compound; symmetry; functional; result
Zr2Rh5Al; Pbam, No. 55; r2SCAN meta-GGA; "ρ 9.85 g cm⁻³; ΔE vs. competing phases -51 meV per atom; E_coh 6.23 eV atom⁻¹; DOS at the Fermi level 0.55 per eV per atom"
FeN2; Pnnm; r2SCAN meta-GGA; "ρ 5.77 g cm⁻³; ΔE vs. competing phases 269 meV per atom; E_coh 4.58 eV atom⁻¹; DOS at the Fermi level 0.22 per eV per atom"
ordered ZnIn0.875Al0.125PS; R3m, No. 160; B3LYP; "ρ 4.08 g cm⁻³; ΔE vs. competing phases 52 meV per atom"
Ba4Mg; C2/m, No. 12; r2SCAN meta-GGA; "ρ 3.28 g cm⁻³; E_coh 2.00 eV atom⁻¹; DOS at the Fermi level 0.69 per eV per atom"